Simulation summary

We ran r²SCAN on rhombohedral SrY2Zr6N9 (R-3m) and found that its magnetic moment per atom is 0.00 μ_B/atom. We ran r²SCAN on Th4RhSn4 (P-43m) and found that its K0 is 77 GPa.